Simulation summary

PBE0-D3(BJ)//ωB97X-D3(BJ) run on gas-phase reaction HfCp2Cl2 + C6H5OH → Hf(OC6H5)Cp2Cl + HCl, second reactant: a molecular model of a phenolic hydroxyl; surface modeled: an oxidised carbon mask, or a resist (remark: not checked against measurements) finished: reaction enthalpy at 298 K = 23.6 kJ/mol
r²SCAN run on 3C-SiC in F-43m, Be on Si's site, in its lowest form at each charge (remark: not checked against measurements) finished: lowest principal value of the elastic dipole (positive if it expands the crystal) (charge -1, Fermi level at the valence band top) = -1.5 eV, middle principal value of the elastic dipole (positive if it expands the crystal) (charge -1, Fermi level at the valence band top) = 0.6 eV, highest principal value of the elastic dipole (positive if it expands the crystal) (charge -1, Fermi level at the valence band top) = 0.6 eV
rev-vdW-DF2 run on SiFI3(a) → SiI3(a) + F(a) on the Si-terminated (111) face of CoSi2 (remark: not checked against measurements) finished: reaction energy (each species adsorbed separately) = -0.77 eV
transition-state theory with Eckart tunneling on ωB97M-V//ωB97X-D3(BJ) run on the gas-phase protolysis Al(CH3)2Cl + HI → Al(CH3)ClI + CH4 (remark: this method missed its lab check on rates) finished: log10 of the reaction probability per collision (100 °C, high-pressure limit) = -7.0, log10 of the reaction probability per collision (200 °C, high-pressure limit) = -6.3, log10 of the reaction probability per collision (300 °C, high-pressure limit) = -5.9, log10 of the reaction probability per collision (400 °C, high-pressure limit) = -5.5